First-principles data

ωB97M-V//r²SCAN+rVV10 predicts that the etch step *SnF + *O + HF(g) + H2O(g) → *SnF-F + *O-H + H2O(g), where F is shared with Sn and Sn (HF splitting its H-F bond over SnF and O, with H2O as the proton's relay) on fluorinated rutile SnO2(110), with 4.7 terminal F and 4.7 bridging F per nm² (1.29 nm² cell) (remark: not checked against measurements; other bonds change too; sensitive to the slab's thickness) has a reaction energy from the separated reactants to the separated products, at the best site found of 1.13 eV.
HSE06-D3(BJ)//r²SCAN+rVV10 gives the ligand transfer Cl* + Sn(acac)2 → acac* + SnCl(acac), which hands acac to a top Cu atom (originally bonded to 3 Cl) on CuCl(110) (1.60 nm² cell) (remark: not checked against measurements; the product has a lower form; the whole slab distorted, so it may not be the real surface) a reaction energy from the separated reactants to the separated products of 1.16 eV and a desorption energy of the product molecule of 1.52 eV.
rev-vdW-DF2 predicts that CH3CH2OH* → CH3CH2O* + H* on Rh(111) precovered with 9.9 F/nm² (1.01 nm² cell) (remark: not checked against measurements) has a surface reaction energy ΔE, each adsorbate in its own cell of 0.80 eV.
HSE06-D3(BJ)//r²SCAN+rVV10 predicts that the reaction PH3(g) + CH3* → PH2* + CH4(g) (exchange with a surface group; the molecule's H atom bonds to the surface group's C atom, and the rest of the molecule stays on the surface) at a surface Ga atom at the trench's edge on otherwise clean GaAs(001)-β2(2×4) surface (a neighbouring As bears H, 2.55 nm² cell) (remark: not checked against measurements) has a reaction energy from separated reactants to separated products of -0.30 eV, a reaction energy at the most stable site found, from separated reactants to separated products of -0.83 eV, a reaction energy from separated reactants to adsorbed products, before desorption of -0.57 eV and a desorption energy E_des (gaseous product) of 0.27 eV.
optB88-vdW//rev-vdW-DF2 predicts that the reaction SiBrI2* → SiBrI* + I* on Si-terminated ZrSi2(021) (axes c < a < b) (remark: not checked against measurements) has a surface reaction energy ΔE, each adsorbate in its own cell of -0.88 eV.
RPBE//rev-vdW-DF2 gives Ni(CH2CHCH2)2* → Ni(CH2CHCH2)(CH2CHCH)* + H* on the Ni/Si-terminated NiSi(010) surface (lattice parameters b < a < c) (remark: this method puts whole depositions too far uphill) a surface reaction energy ΔE, each adsorbate in its own cell of -0.04 eV.
HSE06-D3(BJ)//r²SCAN+rVV10 gives the etch step (*Si)(*SiH)2SiH + Br2(g) → (*SiH)2SiHBr + *SiBr (Br2 breaking the Si-Si back bond) on (110)-oriented silicon in which every top surface atom carries one H atom (1.25 nm² cell) (remark: not checked against measurements) an energy of the product state with respect to the non-interacting reactants of -1.65 eV.
RPBE//rev-vdW-DF2 predicts that the reaction SiClF2* → SiClF* + F* on Co/Si-terminated CoSi2(110) (remark: not checked against measurements) has a surface reaction energy ΔE, each adsorbate in its own cell of 0.31 eV.
rev-vdW-DF2 predicts that the CH3CCH* → CH3CC* + H* step on the (001) face of Al/Cu-terminated η2-CuAl, indexed with b < c < a (remark: not checked against measurements) has a surface reaction energy ΔE, each adsorbate in its own cell of 0.78 eV.
r²SCAN+rVV10//rev-vdW-DF2 gives the reaction MoF5* + SiCl3* → MoF4* + SiCl3F* on Si-terminated Mo5Si3(110) (remark: this method puts whole depositions too far uphill) a surface reaction energy ΔE, each adsorbate in its own cell of 0.54 eV.
rev-vdW-DF2//r²SCAN+rVV10 predicts that the etch step *Zn + *OH + HI(g) → *Zn-I + H2O(g) (HI turning OH into H2O) on hydroxylated (0001) surface of wurtzite ZnO, with bridging OH at 5.6 nm⁻² (1.08 nm² cell) (remark: not checked against measurements; the polar slab has an unscreened field) has a reaction energy from separated reactants to separated products of -1.33 eV, a reaction energy from separated reactants to separated products at the most favorable site found of -1.53 eV and a reaction energy from separated reactants to adsorbed products of -2.34 eV.
RPBE//rev-vdW-DF2 predicts that the reaction ZrCp2* → Zr(cyclo[CCHCHCHCH])(Cp)* + H* on Al-terminated D023-ZrAl3(110) (remark: this method puts whole depositions too far uphill; an adsorbate's ring lies on the surface, and has nearly left its metal) has a surface reaction energy ΔE, each adsorbate in its own cell of -0.37 eV.
RPBE//rev-vdW-DF2 gives the surface step Ti(CH3)Cl3* + SiI3* → Ti(CH3)Cl2* + SiClI3* at the Si-terminated (021) surface of C49-phase TiSi2 (axes a < c < b) (remark: this method puts whole depositions too far uphill; an adsorbed state has a lower form, perhaps behind a barrier; the surface itself rearranges; an adsorbate has partly split) a surface reaction energy ΔE, each adsorbate in its own cell of 0.23 eV.
optB88-vdW//rev-vdW-DF2 gives CoCl2* dissociation to CoCl* and Cl* on the Al/Co-terminated CoAl(110) surface at a preadsorbed H coverage of 6.6 nm⁻² (0.91 nm² cell) (remark: this method puts whole depositions too far uphill) a surface reaction energy ΔE, each adsorbate in its own cell of -0.49 eV.
rev-vdW-DF2//r²SCAN+rVV10 predicts that the etch step *NH + HI(g) → I (held as an anion, near the surface but with no covalent bond to it) + *NH-H (HI splitting its H-I bond) on AlN(10-10) facet whose top Al atoms each carry one OH and whose top N atoms each carry one H (0.93 nm² cell) (remark: not checked against measurements; other bonds change too; the surface is metastable, as it has a lower form) has an energy of the product state with respect to the non-interacting reactants of -0.82 eV.
optB88-vdW//rev-vdW-DF2 gives the reaction Hf(CH3)(NH3)Cp2* → Hf(NH3)Cp2* + CH3* on Hf/N-terminated HfN(100) (remark: this method puts whole depositions too far uphill) a surface reaction energy ΔE, each adsorbate in its own cell of -1.21 eV.